{"compound": "δ′-niobium nitride", "system": "(11-20) facet, 5.9 Å thin film", "method": "GGA-PBEsol", "work function [eV]": 3.93, "measured": "NbN (phase not stated): work function = 3.92 eV"}
{"compound": "Sc2GaN3", "space_group": "P-3m1, no. 164", "method": "GGA-PBE", "lattice constant a [Å]": 3.161, "lattice constant c [Å]": 7.588, "density [g/cm³]": 5.100, "mean distance to the nearest neighbour [Å]": 2.210, "shortest distance between two atoms [Å]": 2.183}
{"compound": "alpha-cesium chloride", "space_group": "Pm-3m, no. 221", "method": "GGA-PBEsol", "mean electronic relative permittivity": 2.974, "long-wavelength refractive index (mean over directions)": 1.725, "birefringence (extraordinary less ordinary index)": 0.000, "measured": "electronic permittivity = 2.62, refractive index = 1.6418 (at 589 nm)"}
{"compound": "MnFeTe2", "space_group": "P-3m1, no. 164", "system": "(10-10) facet, 3.5 Å thin film", "method": "MACE-MPA-0 (machine-learned potential)", "surface energy [J/m2]": 0.39}
{"compound": "HfZr2TiO8", "space_group": "C222", "system": "V substituting for Zr, 25% V", "method": "HSE06 hybrid DFT", "remark": "doubtful", "theoretical widest gap near the Fermi level [eV]": 3.146}
{"compound": "GaInSb2", "space_group": "P3m1", "system": "(11-20) surface, 4.5 Å film", "method": "LAK", "ionization energy [eV]": 5.17}
{"compound": "PbSnSe2Te", "space_group": "R3m, no. 160", "method": "rev-vdW-DF2", "volume [Å³/atom]": 29.1}
{"compound": "Ti2HfCN2", "space_group": "P3m1, no. 156", "system": "neutral Hf vacancy, supercell of 24 atoms", "method": "r2SCAN meta-GGA", "mean outward shift of the defect site's first shell of neighbours [Å]": 0.082, "largest shift of a host atom [Å]": 0.110}